According to r2SCAN+rVV10, the reaction B(CH3)3(g) → B(CH3)2* + CH3* (dissociative adsorption) at neighbouring atoms of two dimers in one row (bare Si and bare Si) on H/Si(001)-(2×1), H-covered everywhere but the reaction site (2.36 nm² surface cell) has a B-Si distance at the transition state (a bond that the reaction forms) of 2.14 Å, a C-Si distance at the transition state (a bond that the reaction forms) of 2.29 Å, a B-C distance at the transition state (a bond that the reaction breaks) of 1.80 Å and a lower bound on the transition state's imaginary frequency of 431 cm-1.